DFT results

r2SCAN meta-GGA run on vacant O site with hydrogen introduced, located close to where amorphous Al2O3 meets the (001) face of bixbyite In2O3, 0.0 Å into the amorphous Al2O3 from interface 2 (remark: one site in one model; shallow levels aren't counted; the passivant doesn't stay bonded at the defect; includes a wider rearrangement of the stack; its depth differs with its charge) finished: equilibrium charge state (EF at the VBM of bixbyite-phase In2O3) = 3 e, stable charge state with the Fermi level at the conduction band minimum of bixbyite In2O3 = 1 e